First-principles data

tetragonal ordered Ba0.75Ca0.25S (space group P4/mmm, No. 123) was studied in LDA, where its volume per atom equals 29 Å³/atom. Within HSE06, cubic NbNiSn (space group F-43m, No. 216) (P = 4.5 GPa) is found to have a calculated band gap of 0.0 eV. TaRuAl (space group Imma) was studied in HSE06, where its density of electronic states g(E) within roughly 0.2 eV on either side of the Fermi level equals 0.558 states/eV per atom. tetragonal MnTa2V2W (space group P4mm, No. 99) was studied in r2SCAN+rVV10, where its volume per atom equals 15 Å³/atom. Within PBEsol, Al3PAs2 (space group P63mc) (on the lattice of Ga3PAs2) is found to have a calculated band gap of 1.5 eV. CaZn2La (space group Fm-3m) was studied in PET-OMAD-S (machine-learned potential), where its formation enthalpy equals -0.3 eV per atom. Within HISS, trigonal Hf2S3Se3W (space group P3m1, No. 156) is found to have a calculated band gap of 0.0 eV. In7P2As3Sb2 (space group R3m) (-2.25% uniaxial strain along [1-100], other dimensions held) was studied in PBE0+SOC, where its calculated direct band gap equals 0.349 eV. PtAlF6 (space group C2/m) was studied in rVV10, where its volume per atom equals 13 Å³/atom. Within PBEsol, monoclinic LuO6SbSr2 (space group C2/m, No. 12) is found to have a formation enthalpy of -2.8 eV per atom. tetragonal AgZr3 (space group I4/mmm, No. 139) was studied in PBEsol (remark: without LO-TO splitting), where its maximum zone-center phonon frequency (no LO-TO splitting) equals 192 cm^-1. Within SCAN0, trigonal Mo2Se8Zr (space group P-3m1, No. 164) is found to have a calculated band gap of 1.3 eV. Within OFR2, tetragonal MgPt6Sn (space group P4/mmm, No. 123) is found to have a formation enthalpy of -0.5 eV per atom. trigonal SeSn3Te2 (space group P-3m1, No. 164) (lattice fixed to that of Ge3SeTe2) was studied in PBEsol, where its average nearest-neighbor distance equals 2.890 Å and its average first-shell bond length around the Sn site equals 2.905 Å. Within B3LYP+SOC, tetragonal BeMg3Se4 (space group I-42m, No. 121) (lattice fixed to that of BeMg3S4) is found to have a calculated direct band gap of 4.207 eV. Ti6Al2As (space group P-62m) was studied in OFR2, where its volume per atom equals 16 Å³/atom. tetragonal dizirconium silicide (Zr2Si) (space group I4/mcm, No. 140) (under biaxial strain of +0.8% in the (001) plane) was studied in r²SCAN, where its a-axis length equals 6.681 Å, its unit-cell parameter c equals 5.274 Å, its density ρ equals 5.939 g/cm³, its average nearest-neighbor distance equals 2.774 Å, its minimum first-shell coordination distance d_min of Si equals 2.637 Å and its d_max from Si to its first coordination shell equals 2.842 Å. Measurements on unstrained Zr2Si (C16, I4/mcm) find a = 6.609, c = 5.298 Å. Measurements on unstrained Zr2Si (I4/mcm) find a density of 5.99 g/cm³. Within PBEsol, orthorhombic N2O3Ti3 (space group Cmcm, No. 63) (remark: without LO-TO splitting) is found to have a maximum zone-center phonon frequency (no LO-TO splitting) of 727 cm^-1. Within r2SCAN+D3(BJ), monoclinic NbSTe (space group P2/m, No. 10) is found to have a volume per atom of 23 Å³/atom. Within r²SCAN, hexagonal Ag3Mg3Pd2 (space group P-62m, No. 189) is found to have a ρ(300 K) of 6 μΩ·cm. Within r²SCAN, Ba2Ga2TaNbO10 (space group P-1) is found to have a lowest optical phonon frequency at Γ (imaginary shown as negative) of 66.75 cm^-1, an average electronic part of the relative permittivity of 4.185 and a long-wavelength index of refraction (isotropic average) of 2.046. orthorhombic AsMoP (space group Cmc2_1, No. 36) was studied in vdW-DF3-opt2, where its density of electronic states g(E) within roughly 0.2 eV on either side of the Fermi level equals 0.180 states/eV per atom. Within r²SCAN, rhombohedral Cl6NaRe (space group R-3, No. 148) is found to have a lowest optical phonon frequency at Γ (imaginary shown as negative) of 58.57 cm^-1. Within HSE06, tetragonal Ag8Al (space group I4/mmm, No. 139) (under biaxial strain of -1.5% in the (110) plane) is found to have a volume per atom of 17 Å³/atom.